Formula	Symmetry	System	Method	Result
Sr2SbBr	-	(001)-oriented slab, ≈10-Å-thick layer, film plane {100} in the underlying cubic frame	PBEsol	a 6.473 Å; avg. NN distance rNN 3.226 Å; thickness d from the bottommost to the topmost atom 7.063 Å
RhPdBi4	P4/mmm	-	r²SCAN	a 4.763 Å; unit-cell parameter c 6.763 Å; mass density 11.31 g/cm^3; avg. NN distance rNN 2.905 Å; separation of the closest pair of atoms 2.897 Å
AuAg7	Fm-3m	-	r²SCAN	a 8.211 Å
MgCd2Hg4Te7	Cm, No. 8	antimony replacing tellurium (Sb_Te) (next to 3 Cd and 1 Hg), 1 out of 21	r²SCAN	a 20.19 Å; unit cell dimension b 4.625 Å; unit-cell parameter c 11.34 Å; avg. dopant–NN distance (4 neighbors) 2.746 Å; relative change in volume per atom -0.260 %